DFT results

r²SCAN predicts that BeB4S7 in Cc has an energy of formation of -0.55 eV per atom.

r²SCAN predicts that Bi2Sn2Se5 in P-3m1 has a volume of 29.0 Å³ per atom.

r²SCAN gives Ca5Sm2Rh in C2/m (remark: 4f moments left out) a net moment of 0.00 μB per atom.

r²SCAN predicts that CaGa2Si2As2(01-15) in R-3m has a work function of 4.05 eV.

r²SCAN predicts that Al4GeSiAs4 in Pmn21 has a lattice thermal conductivity along a at 300 K by the Boltzmann equation in r2SCAN of 76.81 W/(m K), a lattice thermal conductivity along b at 300 K by the Boltzmann equation in r2SCAN of 54.01 W/(m K), a lattice thermal conductivity along c at 300 K by the Boltzmann equation in r2SCAN of 66.51 W/(m K), a free path beyond which half of the heat is carried at 300 K by the Boltzmann equation in r2SCAN of 382.6 nm, a mean lattice thermal conductivity with one isotope of each element at 300 K by the Boltzmann equation in r2SCAN of 69.37 W/(m K) and a share of the heat-carrying phonons' scattering that is by four-phonon collisions at 300 K by the Boltzmann equation in r2SCAN of 14.7 %.

PBEsol, with HSE06's band energies gives SrZnOTe in R3m (carriers: holes) a hole mobility from full matrix elements, along the best axis of 110 cm²/(V s), a hole mobility in the basal plane, where the crystal is tetragonal, trigonal or hexagonal of 110 cm²/(V s), a hole mobility along c, where the crystal is tetragonal, trigonal or hexagonal of 8 cm²/(V s), a weighted hole mobility, the mobility times the density-of-states mass to the power 3/2 of 36 cm²/(V s), a momentum relaxation time of holes of 15 fs and a size of the Seebeck coefficient with 10¹⁸ holes per cm³, by that model of 390 μV/K.

HSE06 gives K2CdPb in Cmcm a theoretical least direct gap of 0.43 eV.

HSE06 gives wurtzite BeSe in P63mc a theoretical least direct gap of 4.96 eV and a theoretical band gap with spin-orbit coupling of 3.99 eV. Experimentally, BeSe (F-43m) has a band gap of 4.0 eV. Experimentally, BeSe (zincblende, F-43m) has a smallest direct gap of 5.5 eV (direct gap at zone centre).

r2SCAN+rVV10 gives Sc3TiRh4AsTe3 in P-42m a volume of 19.5 Å³ per atom.

r2SCAN+rVV10 gives NaGaAs4 in Pnma a volume of 23.2 Å³ per atom.

HSE06 predicts that NaGeBO3 in P63 has a static permittivity of 4.8.

r2SCAN+U predicts that SrFeP2O7 in P21/c (remark: without LO-TO splitting) has a top optical phonon of 1162 cm⁻¹.

strained cells' stresses (r2SCAN) gives Ag2PdO3 in Cm (temperature: 900, bands: hse06, carriers: electrons, doping: 19) a longitudinal modulus, as AMSET was given it of 155 GPa.

r2SCAN+rVV10 predicts that K5SnP3 in P21/c (temperature: 300) has a lattice thermal conductivity in its best direction at 300 K by the Boltzmann equation in r2SCAN of 0.74 W/(m K), a mean lattice thermal conductivity with one isotope of each element at 300 K by the Boltzmann equation in r2SCAN of 0.64 W/(m K), a share of the heat-carrying phonons' scattering that is by four-phonon collisions at 300 K by the Boltzmann equation in r2SCAN of 10.4 %, a free path beyond which half of the heat is carried at 300 K by the Boltzmann equation in r2SCAN of 15.1 nm, a lattice thermal conductivity along a at 300 K by the Boltzmann equation in r2SCAN of 0.65 W/(m K) and a lattice thermal conductivity along b at 300 K by the Boltzmann equation in r2SCAN of 0.54 W/(m K).

r²SCAN gives the (10-10) surface of Ta2IrAl3 in P63/mmc a work function of 4.03 eV.

HSEsol predicts that Cu2ZnTiS4 in P-42m (remark: without LO-TO splitting) has a top optical phonon of 444 cm⁻¹.

HSE06 gives monoclinic NaN3 a theoretical band gap of 5.43 eV.

HSE06 predicts that V2SiO4 in Fd-3m (temperature: 600) has a share of the heat-carrying phonons' scattering that is by four-phonon collisions at 600 K by the Boltzmann equation in HSE06 of 15.2 % and a free path beyond which half of the heat is carried at 600 K by the Boltzmann equation in HSE06 of 35.0 nm.

r2SCANh predicts that KNbO2 in P63/mmc has a static permittivity of 10.8.

r²SCAN predicts that HfMnFe2Co4 in I4/mmm has a density of 9.56 g/cm³, an energy above competing phases of 33 meV/atom, a cohesive energy of 4.98 eV/atom and a states at Fermi level of 0.35 per eV per atom.

r²SCAN gives BaMo2O7(100) in Pa-3 an ionization potential of 7.98 eV.

r²SCAN gives YbSe2 in Pa-3 an energy of formation of -1.45 eV per atom.

vdW-DF3-opt2 predicts that ZrMo2O8 in C2/c has an energy of formation of -2.50 eV per atom.

r²SCAN gives K2NaTlZn6O8 in P21 a density of 5.21 g/cm³ and an energy above competing phases of 46 meV/atom.

HSE06 gives Ca2Pb3O8 in C2/m a theoretical band gap of 2.39 eV.

r²SCAN gives orthorhombic Y2TiO5 in Pnma a net moment of 0.00 μB per atom.

HSE06+D3 predicts that Ag2CdSiTe4 in Pc has a volume of 29.9 Å³ per atom.

PBEsol gives Nb6AlSb(221) in Pm-3 a work function of 3.88 eV.

r²SCAN predicts that Sn4S5 in I4/m has a shear modulus of 21 GPa and a Young's modulus of 56 GPa.

Meep, on r2SCAN predicts that TiSn5O3 in P21 has a wire-grid extinction ratio at 365 nm of 35.5 dB and a wire-grid transmittance at 365 nm of 64 %.

HSE06, on the structure from r2SCAN+U, of the electrons alone, at long wavelengths predicts that Na3CaFe2(PO4)3 in P-1 has a birefringence of 0.029 and a refractive index of 1.655.

r²SCAN gives Mn2Al2HfON4 in R-3m a bulk modulus of 190 GPa.